Calculated properties

1. MnPd5 (P-62m), +2.25% shear strain between [1-100] and [11-20]: PBEsol (remark: not the ground state) mean distance to the nearest neighbour 2.706 Å, shortest distance from Mn to its first shell of neighbours 2.705 Å, longest distance from Mn to its first shell of neighbours 2.770 Å
2. M-type LuTaO4 (C2/c), -2.4% biaxial strain in the (001) plane, other dimensions held: r2SCAN mean distance to the nearest neighbour 1.943 Å, shortest distance from O to its first shell of neighbours 1.852 Å, longest distance from O to its first shell of neighbours 1.944 Å
3. Sc6Al2CN (Fm-3m), +2.4% uniaxial strain along [111], other dimensions held: r2SCAN mean distance to the nearest neighbour 2.420 Å, shortest distance from Sc to its first shell of neighbours 2.236 Å, longest distance from Sc to its first shell of neighbours 2.251 Å
4. Mg2TiO4 (P-3m1), +3% shear strain between [1-100] and [0001]: r2SCAN mean distance to the nearest neighbour 1.884 Å, shortest distance from Mg to its first shell of neighbours 1.986 Å, longest distance from Mg to its first shell of neighbours 2.249 Å
5. GeSi4C5 (P3m1), on the lattice of SnSi4C5: r2SCAN mean distance to the nearest neighbour 1.941 Å, mean distance from the Ge site to its 4 nearest neighbours 1.990 Å
6. Cu2SiS3 (Cmc21), +2.25% biaxial strain in the (010) plane, other dimensions held: r2SCAN mean distance to the nearest neighbour 2.195 Å, shortest distance from Cu to its first shell of neighbours 2.305 Å, longest distance from Cu to its first shell of neighbours 2.356 Å
7. InGeGaTe3 (I4mm), +2% biaxial strain in the (100) plane, other dimensions held: r2SCAN mean distance to the nearest neighbour 2.884 Å, shortest distance from Ge to its first shell of neighbours 2.761 Å, longest distance from Ge to its first shell of neighbours 3.014 Å
8. Nb6Cu3Ag (Amm2), -2.25% biaxial strain in the (010) plane, other dimensions held: r2SCAN mean distance to the nearest neighbour 2.672 Å, shortest distance from Ag to its first shell of neighbours 2.599 Å, longest distance from Ag to its first shell of neighbours 3.279 Å
9. MgSn4Se5 (R-3m), +1% biaxial strain in the (0001) plane, other dimensions held: r2SCAN mean distance to the nearest neighbour 2.961 Å, shortest distance from Sn to its first shell of neighbours 3.008 Å, longest distance from Sn to its first shell of neighbours 3.054 Å
10. TaVN (P-3m1), on the lattice of TaNbN: r2SCAN mean distance to the nearest neighbour 2.149 Å, mean distance from the V site to its 3 nearest neighbours 2.086 Å
11. SiO2 (P21/c), +1.5% biaxial strain in the (100) plane, other dimensions held: r2SCAN mean distance to the nearest neighbour 1.612 Å, shortest distance from O to its first shell of neighbours 1.610 Å, longest distance from O to its first shell of neighbours 1.614 Å
12. Be2Hg2ZnS5 (I-4m2), -3.6% uniaxial strain along [110], other dimensions held: r2SCAN mean distance to the nearest neighbour 2.256 Å, shortest distance from Hg to its first shell of neighbours 2.515 Å, longest distance from Hg to its first shell of neighbours 2.516 Å
13. KAlSbH (R3m), +2% biaxial strain in the (0001) plane, other dimensions held: r2SCAN mean distance to the nearest neighbour 2.214 Å, shortest distance from K to its first shell of neighbours 2.825 Å, longest distance from K to its first shell of neighbours 2.825 Å
14. Ba2Zn (Amm2), on the lattice of Ba2Au: r2SCAN mean distance to the nearest neighbour 3.381 Å, mean distance from the Zn site to its 7 nearest neighbours 3.397 Å
15. Na2Bi2O2SSe (P4mm), +1.5% uniaxial strain along [001], other dimensions held: r2SCAN mean distance to the nearest neighbour 2.545 Å, shortest distance from Na to its first shell of neighbours 2.709 Å, longest distance from Na to its first shell of neighbours 2.856 Å
16. Ca2CdNSb (P4/mmm), on the lattice of Ca2ZnNSb: r2SCAN mean distance to the nearest neighbour 2.444 Å, mean distance from the Cd site to its 2 nearest neighbours 2.011 Å
17. HfCuAg (I4mm), on the lattice of HfAuAg: r2SCAN mean distance to the nearest neighbour 2.828 Å, mean distance from the Cu site to its 10 nearest neighbours 2.893 Å
18. MAX-phase Zr2InN, +2% biaxial strain in the (11-20) plane, other dimensions held: r2SCAN mean distance to the nearest neighbour 2.511 Å, shortest distance from Zr to its first shell of neighbours 2.286 Å, longest distance from Zr to its first shell of neighbours 2.312 Å
19. FrAu2CuSe2 (C2/m), +2% uniaxial strain along [010], other dimensions held: r2SCAN mean distance to the nearest neighbour 2.582 Å, shortest distance from Fr to its first shell of neighbours 3.713 Å, longest distance from Fr to its first shell of neighbours 4.656 Å
20. Ga3AlAsSb3 (P3m1), -3% uniaxial strain along [11-20], other dimensions held: r2SCAN mean distance to the nearest neighbour 2.555 Å, shortest distance from As to its first shell of neighbours 2.460 Å, longest distance from As to its first shell of neighbours 2.553 Å
21. Al2Se5 (I4/m), +2% uniaxial strain along [100], other dimensions held: r2SCAN mean distance to the nearest neighbour 2.453 Å, shortest distance from Se to its first shell of neighbours 2.416 Å, longest distance from Se to its first shell of neighbours 2.691 Å
22. Rb2NaLiTe2 (P-4m2), on the lattice of Cs2NaLiTe2: PBEsol mean distance to the nearest neighbour 3.315 Å, mean distance from the Rb site to its 9 nearest neighbours 3.813 Å
23. MoPd3 (R-3m), +6.75% shear strain between [1-100] and [11-20]: r2SCAN mean distance to the nearest neighbour 2.684 Å, shortest distance from Pd to its first shell of neighbours 2.684 Å, longest distance from Pd to its first shell of neighbours 2.855 Å
24. SiGe (P-3m1), +1.5% biaxial strain in the (0001) plane, other dimensions held: HSE06 mean distance to the nearest neighbour 2.416 Å, shortest distance from Ge to its first shell of neighbours 2.425 Å, longest distance from Ge to its first shell of neighbours 2.446 Å
25. cristobalite-type AlPO4 (I-4), +2.25% uniaxial strain along [100]: HSE06 (remark: doubtful: two programs disagree under PBEsol) mean distance to the nearest neighbour 1.554 Å, longest distance from P to its first shell of neighbours 1.519 Å
26. Ta2Ge (I4/mmm), on the lattice of Ta2Sn: r2SCAN mean distance to the nearest neighbour 2.923 Å, mean distance from the Ge site to its 10 nearest neighbours 2.944 Å
27. HfMo5Ga2 (P-4m2), on the lattice of HfCr5Ga2: r2SCAN mean distance to the nearest neighbour 2.419 Å, mean distance from the Mo site to its first shell of neighbours 2.467 Å
28. Au3Cu (Pm-3m), +3.6% shear strain between [110] and [001]: r2SCAN mean distance to the nearest neighbour 2.800 Å, shortest distance from Cu to its first shell of neighbours 2.800 Å, longest distance from Cu to its first shell of neighbours 2.872 Å
29. HfTiAl2 (P4/mmm), +4.5% shear strain between [001] and [110]: r2SCAN mean distance to the nearest neighbour 2.865 Å, shortest distance from Ti to its first shell of neighbours 2.865 Å, longest distance from Ti to its first shell of neighbours 2.958 Å
30. Sc2CuPd (Fm-3m), on the lattice of Sc2PtPd: r2SCAN mean distance to the nearest neighbour 2.846 Å, mean distance from the Cu site to its 8 nearest neighbours 2.846 Å
31. Mn2GaSi (P4/mmm), on the lattice of Mn2AlSi: PBEsol mean distance to the nearest neighbour 2.437 Å, mean distance from the Ga site to its 14 nearest neighbours 2.663 Å
32. Sn2ClF5 (I4mm), on the lattice of Pb2ClF5: PBEsol mean distance to the nearest neighbour 2.112 Å, mean distance from the Sn site to its 5 nearest neighbours 2.244 Å